DFT results

| crystal | symmetry | case | method | remark | result |
|---|---|---|---|---|---|
| V3Al3N8 | P-6 | C incorporated on the N sublattice (C_{N}) (next to 3 V), dopant: C, 12.5% | PBE | doubtful: the average over energy may be far from the value at the Fermi level itself, and can even change the other way | average DOS within approximately ±0.4 eV of the Fermi level 0.161 states/eV per atom |
| Zn2CuNi | Pmmm | - | PBEsol | - | average DOS within approximately ±0.4 eV of the Fermi level 0.377 states/eV per atom |
| PbCdSe2 | P4/mmm | - | PBE | - | average DOS within approximately ±0.4 eV of the Fermi level 0.161 states/eV per atom; Voigt–Reuss–Hill shear modulus 24.56 GPa; Hill-averaged Young's modulus 63.42 GPa; mixing enthalpy with respect to Fm-3m PbSe and Fm-3m CdSe 46.73 meV atom⁻¹; ν_VRH 0.291; v_L (polycrystal) 3.367 km s⁻¹ |
| Li2Si | R-3m | Cd incorporated on the Li sublattice (Cd_{Li}) (11-fold site), 1 out of 16 | PBE+D3 | - | average DOS within approximately ±0.4 eV of the Fermi level 0.186 states/eV per atom |
| BaSrAl7Ga | Cm | - | r2SCAN | - | average DOS within approximately ±0.4 eV of the Fermi level 0.251 states/eV per atom |
| Al6TaTi | P4/mmm | neutral vacancy on the Ti sublattice (V_{Ti}), 32-atom host supercell | SCAN | - | average DOS within approximately ±0.4 eV of the Fermi level 0.302 states/eV per atom |
| MoTiS2Te2 | P-6m2 | Nb incorporated on the Mo sublattice (Nb_{Mo}), dopant: Nb, 11.1% | PBE+D3(BJ) | - | average DOS within approximately ±0.4 eV of the Fermi level 0.646 states/eV per atom; spin polarisation in the vicinity of the Fermi level 10.26 %; total magnetic moment per cell 2.034 μB; largest atomic spin magnetic moment 0.205 μB |
| Li2Y | Fd-3m | neutral Li-on-Y antisite, 24-atom cell | r2SCAN | doubtful: the average over energy may be far from the value at the Fermi level itself, and can even change the other way | average DOS within approximately ±0.4 eV of the Fermi level 0.837 states/eV per atom |
| Si3C | Imm2 | - | r2SCAN | - | average DOS within approximately ±0.4 eV of the Fermi level 0.101 states/eV per atom |
| NiPd | R-3m | Al incorporated on the Ni sublattice (Al_{Ni}), dopant: Al, 12.5% | PBE | - | average DOS within approximately ±0.4 eV of the Fermi level 1.234 states/eV per atom; spin polarisation in the vicinity of the Fermi level -51.34 %; total magnetic moment per cell 5.67 μB; largest atomic spin magnetic moment 0.760 μB |
| PtPdSrAs2 | Cmme | - | PBE | - | average DOS within approximately ±0.4 eV of the Fermi level 0.484 states/eV per atom |
| Ni7Pt | C2/m | Pd incorporated on the Ni sublattice (Pd_{Ni}) (site 4 of 4), dopant: Pd, 14.3% | AM05 | - | average DOS within approximately ±0.4 eV of the Fermi level 1.510 states/eV per atom; spin polarisation in the vicinity of the Fermi level -58.26 %; total magnetic moment per cell 4.671 μB; largest atomic spin magnetic moment 0.744 μB |
| MoTaS2Se2 | P3m1 | Cl incorporated on the Se sublattice (Cl_{Se}) (next to 3 Mo), 1 out of 8 | rev-vdW-DF2 | - | average DOS within approximately ±0.4 eV of the Fermi level 0.496 states/eV per atom |
| NbSiC2 | R3m | - | PBE | - | average DOS within approximately ±0.4 eV of the Fermi level 0.397 states/eV per atom |
| Pb3Si2C3 | - | sheet | PBE | - | average DOS within approximately ±0.4 eV of the Fermi level 0.211 states/eV per atom |
| AlCuPt2 | P4/mmm | Ga incorporated on the Pt sublattice (Ga_{Pt}), 1 out of 16 | LDA | - | average DOS within approximately ±0.4 eV of the Fermi level 0.238 states/eV per atom |
| NbTiN2 | P4/mmm | - | LDA | - | average DOS within approximately ±0.4 eV of the Fermi level 0.445 states/eV per atom |
| Mo2WNbS8 | P1 | - | PBEsol | doubtful | average DOS within approximately ±0.4 eV of the Fermi level 0.227 states/eV per atom |
| Nb3Ta3C2N4 | Pm | - | PW91 | - | average DOS within approximately ±0.4 eV of the Fermi level 0.249 states/eV per atom |
| WMoN2 | Pmc21 | Sb substituting for Mo, 1 in 8 | r2SCAN | - | average DOS within approximately ±0.4 eV of the Fermi level 0.354 states/eV per atom |
| InGaSe2 | P4/mmm | As substituting for Se (next to 2 Ga and 4 In), 1 in 16 | PBEsol | - | average DOS within approximately ±0.4 eV of the Fermi level 0.358 states/eV per atom |
| AlTa3C2 | P63/mmc | B incorporated on the C sublattice (B_{C}), 1 out of 16 | r2SCAN | - | average DOS within approximately ±0.4 eV of the Fermi level 0.210 states/eV per atom |
| Ni2CoFeV12 | Fm-3 | - | WC | - | average DOS within approximately ±0.4 eV of the Fermi level 1.016 states/eV per atom |
| cubic CoZrF6 | Fm-3m | - | r2SCAN+rVV10 | doubtful: the cells may be in different spin or electronic states, so their differences needn't come from the stated change | average DOS within approximately ±0.4 eV of the Fermi level 0.515 states/eV per atom |